Calculated properties

(100)-oriented monoclinic ordered Cd0.4Zn0.6S surface [C2], film thickness 17.6 Å by HSE => mean nearest-neighbour (NN) spacing 2.348 Å, extent of the slab's atomic coordinates along the surface normal 17.13 Å, closest atom–atom distance 2.156 Å
Ca2MnN3 [P-1], (001) surface, 17.3 Å film by GGA-PBEsol => mean nearest-neighbour (NN) spacing 1.937 Å, extent of the slab's atomic coordinates along the surface normal 16.28 Å, closest atom–atom distance 1.639 Å
(110)-oriented orthorhombic TlCuHfS3 surface [Cmcm], film thickness 3.5 Å by HSE => mean nearest-neighbour (NN) spacing 2.372 Å, extent of the slab's atomic coordinates along the surface normal 2.139 Å, closest atom–atom distance 2.192 Å
CuInSTe [Cc], (010) surface, 12.4 Å film by HSE => mean nearest-neighbour (NN) spacing 2.420 Å, extent of the slab's atomic coordinates along the surface normal 10.91 Å, closest atom–atom distance 2.239 Å
HfNbAu [P4/nmm], (100) surface, 6.8 Å film by r²SCAN => mean nearest-neighbour (NN) spacing 2.750 Å, extent of the slab's atomic coordinates along the surface normal 5.158 Å, closest atom–atom distance 2.735 Å
(11-20)-oriented rhombohedral AlBN2 surface [R3m], film thickness 7.1 Å by HSE => mean nearest-neighbour (NN) spacing 1.588 Å, extent of the slab's atomic coordinates along the surface normal 5.942 Å, closest atom–atom distance 1.450 Å
PdAuAg4 [C2/m], (100) surface, 17.0 Å film by r²SCAN => mean nearest-neighbour (NN) spacing 2.817 Å, extent of the slab's atomic coordinates along the surface normal 15.60 Å, closest atom–atom distance 2.781 Å
Ta2MnRu [P4/mmm], (110) surface, 6.5 Å film by GGA-PBEsol => mean nearest-neighbour (NN) spacing 2.587 Å, extent of the slab's atomic coordinates along the surface normal 4.362 Å, closest atom–atom distance 2.487 Å
PtAg3Zn4, (110)-oriented film, approximately 8 Å thick, with Au on the outermost Ag sites by GGA-PBEsol => mean nearest-neighbour (NN) spacing 2.647 Å, geometric thickness (center to center of the outermost atoms) 6.460 Å, substituent–host NN distance in the slab 2.641 Å
Ga4AlP3As2 [R3m], (11-20) surface, 3.9 Å film by HSE => mean nearest-neighbour (NN) spacing 2.316 Å, extent of the slab's atomic coordinates along the surface normal 2.575 Å, closest atom–atom distance 2.287 Å
(010)-oriented orthorhombic La3Ga3Ge surface [Imm2], film thickness 6.6 Å by r²SCAN => mean nearest-neighbour (NN) spacing 2.788 Å, extent of the slab's atomic coordinates along the surface normal 4.471 Å, closest atom–atom distance 2.478 Å
(100)-oriented tetragonal Zr2Co2Sn surface [P4/mbm], film thickness 10.6 Å by r²SCAN => mean nearest-neighbour (NN) spacing 2.599 Å, extent of the slab's atomic coordinates along the surface normal 9.179 Å, closest atom–atom distance 2.481 Å
PdAgSn2, (11-20)-oriented film, approximately 10 Å thick, with Ga on the outermost Sn sites by GGA-PBEsol => mean nearest-neighbour (NN) spacing 2.594 Å, geometric thickness (center to center of the outermost atoms) 8.328 Å, substituent–host NN distance in the slab 2.467 Å
(10-10)-oriented rhombohedral V3Cr3Ge2 surface [R32], film thickness 3.8 Å by GGA-PBEsol => mean nearest-neighbour (NN) spacing 2.306 Å, extent of the slab's atomic coordinates along the surface normal 2.537 Å, closest atom–atom distance 2.155 Å
(10-10)-oriented hexagonal NbCrP surface [P-62m], film thickness 5.5 Å by GGA-PBEsol => mean nearest-neighbour (NN) spacing 2.411 Å, extent of the slab's atomic coordinates along the surface normal 4.158 Å, closest atom–atom distance 2.296 Å
(10-10)-oriented hexagonal MgIn2 surface [P-62m], film thickness 14.5 Å by r²SCAN => mean nearest-neighbour (NN) spacing 3.077 Å, extent of the slab's atomic coordinates along the surface normal 13.18 Å, closest atom–atom distance 2.985 Å
(100)-oriented orthorhombic AlB2PAs2 surface [Imm2], film thickness 3.5 Å by r²SCAN => mean nearest-neighbour (NN) spacing 1.997 Å, extent of the slab's atomic coordinates along the surface normal 2.068 Å, closest atom–atom distance 1.910 Å
(100)-oriented tetragonal Ti3Au4Al surface [I4/mmm], film thickness 4.4 Å by GGA-PBEsol => mean nearest-neighbour (NN) spacing 2.657 Å, extent of the slab's atomic coordinates along the surface normal 2.322 Å, closest atom–atom distance 2.603 Å
(100)-oriented monoclinic Hf2CoSn surface [P2_1/m], film thickness 10.9 Å by r²SCAN => mean nearest-neighbour (NN) spacing 2.591 Å, extent of the slab's atomic coordinates along the surface normal 9.927 Å, closest atom–atom distance 2.516 Å
RhAu4, (101)-oriented film, around 10 Å thick, {531} surface in the parent cubic setting, substitutional Ag on the outermost Au sites by GGA-PBEsol => mean nearest-neighbour (NN) spacing 2.763 Å, geometric thickness (center to center of the outermost atoms) 9.399 Å, substituent–host NN distance in the slab 2.757 Å
(110)-oriented tetragonal Ga2GeSe surface [I-42d], film thickness 6.1 Å by HSE => mean nearest-neighbour (NN) spacing 2.474 Å, extent of the slab's atomic coordinates along the surface normal 5.278 Å, closest atom–atom distance 2.436 Å
(001)-oriented orthorhombic Ti5NbRu6 surface [Immm], film thickness 19.5 Å by r²SCAN => mean nearest-neighbour (NN) spacing 2.616 Å, extent of the slab's atomic coordinates along the surface normal 17.63 Å, closest atom–atom distance 2.502 Å
AcLaS4 [Cm], (010) surface, 5.2 Å film by HSE => mean nearest-neighbour (NN) spacing 2.553 Å, extent of the slab's atomic coordinates along the surface normal 2.957 Å, closest atom–atom distance 2.126 Å
NbPt2 [I4/mmm], (110) surface, 7.2 Å film by r²SCAN => mean nearest-neighbour (NN) spacing 2.691 Å, extent of the slab's atomic coordinates along the surface normal 4.679 Å, closest atom–atom distance 2.681 Å